Compound & Symmetry & Theory & Result \\
\hline
TaWMoMn & No. 216 & r²SCAN & Ta 5d PDOS per atom integrated over occupied states 3.9; occupied Ta 5d band center relative to the Fermi level -2.89 eV; W 5d PDOS per atom integrated over occupied states 4.8; occupied W 5d band center relative to the Fermi level -3.06 eV; Mo 4d PDOS per atom integrated over occupied states 5.4; occupied Mo 4d band center relative to the Fermi level -2.86 eV \\
Na3Y2AcTe6 & No. 12 & r2SCAN+rVV10 & Te 5p PDOS per atom integrated over occupied states 4.8; centre of gravity of the occupied Te 5p states with respect to the top of the valence band -1.58 eV \\
Ba3Ca(CN2)N2 & Pnma & r²SCAN & Ba 5p PDOS per atom integrated over occupied states 5.9; centre of gravity of the occupied Ba 5p states with respect to the top of the valence band -12.61 eV; C 2p PDOS per atom integrated over occupied states 2.0; centre of gravity of the occupied C 2p states with respect to the top of the valence band -6.40 eV; N 2p PDOS per atom integrated over occupied states 4.4; centre of gravity of the occupied N 2p states with respect to the top of the valence band -2.09 eV \\
Zr2CoB6 & Pbam & r²SCAN & Zr 4d PDOS per atom integrated over occupied states 2.9; occupied Zr 4d band center relative to the Fermi level -4.06 eV; Co 3d PDOS per atom integrated over occupied states 7.7; occupied Co 3d band center relative to the Fermi level -2.71 eV; B 2p PDOS per atom integrated over occupied states 2.5; occupied B 2p band center relative to the Fermi level -5.16 eV \\
Tl2CaPaS4 & P2/m & r2SCAN+rVV10 & S 3p PDOS per atom integrated over occupied states 4.7; occupied S 3p band center relative to the Fermi level -3.92 eV \\
Pd5Cu2In & I4/mmm & r²SCAN & In 5p PDOS per atom integrated over occupied states 2.1; occupied In 5p band center relative to the Fermi level -3.87 eV \\
La6AlSb2 & No. 189 & r2SCAN+rVV10 & La 5d PDOS per atom integrated over occupied states 2.2; occupied La 5d band center relative to the Fermi level -1.60 eV; La 4f PDOS per atom integrated over occupied states 0.1; occupied La 4f band center relative to the Fermi level -1.27 eV; Al 3p PDOS per atom integrated over occupied states 2.1; occupied Al 3p band center relative to the Fermi level -1.15 eV \\
Nb4InC2O & P-6m2 & r²SCAN & Nb 4d PDOS per atom integrated over occupied states 3.7; occupied Nb 4d band center relative to the Fermi level -3.44 eV; In 5s PDOS per atom integrated over occupied states 1.1; occupied In 5s band center relative to the Fermi level -6.05 eV; In 5p PDOS per atom integrated over occupied states 2.1; occupied In 5p band center relative to the Fermi level -3.31 eV \\
C9H19BN4O5 & No. 9 & r2SCAN+rVV10 & C 2p PDOS per atom integrated over occupied states 2.7; centre of gravity of the occupied C 2p states with respect to the top of the valence band -5.76 eV; H 1s PDOS per atom integrated over occupied states 0.6; centre of gravity of the occupied H 1s states with respect to the top of the valence band -5.95 eV; B 2p PDOS per atom integrated over occupied states 1.0; centre of gravity of the occupied B 2p states with respect to the top of the valence band -6.33 eV \\
Ti2PtAs2 & No. 194 & r²SCAN & Ti 3d PDOS per atom integrated over occupied states 2.9; occupied Ti 3d band center relative to the Fermi level -2.16 eV; Pt 5d PDOS per atom integrated over occupied states 8.8; occupied Pt 5d band center relative to the Fermi level -4.76 eV; As 4s PDOS per atom integrated over occupied states 1.6; occupied As 4s band center relative to the Fermi level -12.48 eV \\
defect stannite zinc indium selenide & - & r2SCAN+rVV10 & Zn 3d PDOS per atom integrated over occupied states 10; centre of gravity of the occupied Zn 3d states with respect to the top of the valence band -6.29 eV; In 5s PDOS per atom integrated over occupied states 1.0; centre of gravity of the occupied In 5s states with respect to the top of the valence band -5.87 eV; In 5p PDOS per atom integrated over occupied states 1.6; Se 4p PDOS per atom integrated over occupied states 4.7 \\
K2LiNp2S6 & No. 12 & r2SCAN+rVV10 & K 3p PDOS per atom integrated over occupied states 6.0; centre of gravity of the occupied K 3p states with respect to the top of the valence band -13.38 eV; Np 6d PDOS per atom integrated over occupied states 2.5; Np 5f PDOS per atom integrated over occupied states 3.9; centre of gravity of the occupied Np 5f states with respect to the top of the valence band -1.08 eV; S 3p PDOS per atom integrated over occupied states 4.6 \\
TlMgScCl6 & No. 163 & r2SCAN+rVV10 & Tl 6s PDOS per atom integrated over occupied states 2.0; centre of gravity of the occupied Tl 6s states with respect to the top of the valence band -2.71 eV; Tl 6p PDOS per atom integrated over occupied states 0.7; Sc 3d PDOS per atom integrated over occupied states 1.5; Cl 3p PDOS per atom integrated over occupied states 5.6; centre of gravity of the occupied Cl 3p states with respect to the top of the valence band -2.10 eV \\
Sc4MgRu2Ga & R-3m & r²SCAN & Ga 4p PDOS per atom integrated over occupied states 2.8; occupied Ga 4p band center relative to the Fermi level -2.26 eV \\
dicobalt arsenide (Co2As) & No. 225 & r²SCAN & Co 3d PDOS per atom integrated over occupied states 8.0; occupied Co 3d band center relative to the Fermi level -1.54 eV; As 4s PDOS per atom integrated over occupied states 1.6; occupied As 4s band center relative to the Fermi level -12.63 eV; As 4p PDOS per atom integrated over occupied states 3.7; occupied As 4p band center relative to the Fermi level -5.09 eV \\
Y5RhIn2 & No. 55 & r²SCAN & In 5p PDOS per atom integrated over occupied states 2.6; occupied In 5p band center relative to the Fermi level -1.52 eV \\
La2PtSi2 & C2/m & r²SCAN & La 5d PDOS per atom integrated over occupied states 2.2; occupied La 5d band center relative to the Fermi level -2.27 eV; La 4f PDOS per atom integrated over occupied states 0.2; occupied La 4f band center relative to the Fermi level -1.80 eV; Pt 5d PDOS per atom integrated over occupied states 8.8; occupied Pt 5d band center relative to the Fermi level -3.99 eV \\
CsCeCoSe3 & No. 63 & r2SCAN+rVV10 & Cs 5p PDOS per atom integrated over occupied states 6.0; occupied Cs 5p band center relative to the Fermi level -8.82 eV; Ce 5d PDOS per atom integrated over occupied states 2.0; Ce 4f PDOS per atom integrated over occupied states 1.2; occupied Ce 4f band center relative to the Fermi level -0.55 eV; Co 3d PDOS per atom integrated over occupied states 7.5 \\
Y2Al2Sn & No. 65 & r²SCAN & Sn 5p PDOS per atom integrated over occupied states 2.8; occupied Sn 5p band center relative to the Fermi level -2.78 eV \\
C8H6MoO3 & No. 14 & r2SCAN+rVV10 & Mo 4d PDOS per atom integrated over occupied states 5.1; centre of gravity of the occupied Mo 4d states with respect to the top of the valence band -2.14 eV; H 1s PDOS per atom integrated over occupied states 0.7; centre of gravity of the occupied H 1s states with respect to the top of the valence band -5.74 eV; C 2p PDOS per atom integrated over occupied states 2.6; centre of gravity of the occupied C 2p states with respect to the top of the valence band -4.91 eV \\
ZrRhAl & No. 189 & r²SCAN & Zr 4d PDOS per atom integrated over occupied states 2.9; occupied Zr 4d band center relative to the Fermi level -2.45 eV; Rh 4d PDOS per atom integrated over occupied states 8.4; occupied Rh 4d band center relative to the Fermi level -3.06 eV; Al 3p PDOS per atom integrated over occupied states 2.2; occupied Al 3p band center relative to the Fermi level -2.92 eV \\
α-indium(III) iodate & - & r²SCAN & O 2p PDOS per atom integrated over occupied states 4.9; centre of gravity of the occupied O 2p states with respect to the top of the valence band -1.96 eV \\
Cm4TiO4Se4 & No. 12 & r²SCAN & O 2p PDOS per atom integrated over occupied states 4.8; centre of gravity of the occupied O 2p states with respect to the top of the valence band -3.94 eV; Se 4p PDOS per atom integrated over occupied states 4.6; centre of gravity of the occupied Se 4p states with respect to the top of the valence band -1.87 eV \\
La2PdCu3P4 & No. 115 & r²SCAN & La 5d PDOS per atom integrated over occupied states 2.2; La 4f PDOS per atom integrated over occupied states 0.2; occupied La 4f band center relative to the Fermi level -2.03 eV; Pd 4d PDOS per atom integrated over occupied states 9.3; occupied Pd 4d band center relative to the Fermi level -3.38 eV; Cu 3d PDOS per atom integrated over occupied states 9.7 \\
Ba2Rh12Si7 & No. 174 & r²SCAN & Ba 5p PDOS per atom integrated over occupied states 5.9; occupied Ba 5p band center relative to the Fermi level -12.79 eV; Rh 4d PDOS per atom integrated over occupied states 8.4; occupied Rh 4d band center relative to the Fermi level -2.76 eV; Si 3p PDOS per atom integrated over occupied states 2.7; occupied Si 3p band center relative to the Fermi level -4.02 eV \\
C14H18Ag2Br4N2 & No. 14 & r2SCAN+rVV10 & H 1s PDOS per atom integrated over occupied states 0.7; centre of gravity of the occupied H 1s states with respect to the top of the valence band -6.29 eV; Br 4p PDOS per atom integrated over occupied states 5.6; centre of gravity of the occupied Br 4p states with respect to the top of the valence band -1.59 eV \\
Rb2SeI4 & I4/mmm & r2SCAN+rVV10 & Rb 4p PDOS per atom integrated over occupied states 6.0; centre of gravity of the occupied Rb 4p states with respect to the top of the valence band -10.24 eV; Se 4p PDOS per atom integrated over occupied states 4.0; centre of gravity of the occupied Se 4p states with respect to the top of the valence band -2.58 eV; I 5p PDOS per atom integrated over occupied states 5.4; centre of gravity of the occupied I 5p states with respect to the top of the valence band -1.56 eV \\
Pt4Cu3Ga & No. 123 & r²SCAN & Ga 4p PDOS per atom integrated over occupied states 2.3; occupied Ga 4p band center relative to the Fermi level -4.94 eV \\
Y8NSe4S3 & No. 166 & r²SCAN & S 3p PDOS per atom integrated over occupied states 4.6; occupied S 3p band center relative to the Fermi level -5.70 eV \\
MnCo5 & No. 12 & r²SCAN & Mn 3d PDOS per atom integrated over occupied states 5.8; occupied Mn 3d band center relative to the Fermi level -2.35 eV; Co 3d PDOS per atom integrated over occupied states 7.7; occupied Co 3d band center relative to the Fermi level -3.10 eV \\
LaRh4Bi & No. 216 & r²SCAN & La 5d PDOS per atom integrated over occupied states 2.3; occupied La 5d band center relative to the Fermi level -2.86 eV; La 4f PDOS per atom integrated over occupied states 0.2; occupied La 4f band center relative to the Fermi level -1.77 eV; Rh 4d PDOS per atom integrated over occupied states 8.3; occupied Rh 4d band center relative to the Fermi level -2.31 eV \\
Pt3Sn2Ge2 & C2/m & r²SCAN & Ge 4s PDOS per atom integrated over occupied states 1.6; occupied Ge 4s band center relative to the Fermi level -8.90 eV; Ge 4p PDOS per atom integrated over occupied states 2.6; occupied Ge 4p band center relative to the Fermi level -4.09 eV \\